Computed values

1. crystalline CdNb–a-HfO2 interface: r²SCAN (remark: a learned potential made the glass; this method failed its lab check) Φm,eff 3.701 eV
2. crystalline Ag3Ru–a-Al2O3 interface, with 2 O/nm² at the interface: r2SCAN with HSE06 band edges (remark: a learned potential made the glass; doubtful) p-type SBH 3.105 eV
3. film of tetragonal Cu2CdSnTe4(101) on tetragonal silver gallium telluride (101): r2SCAN+rVV10 with HSE06 band edges ΔEv (film relative to the substrate) 0.30 eV, ΔEc (film relative to the substrate) -0.25 eV
4. crystalline Ta3TiN4–a-HfO2 interface, with 4.5 O/nm² at the interface: r²SCAN (remark: a learned potential made the glass; this method failed its lab check) Φm,eff 4.508 eV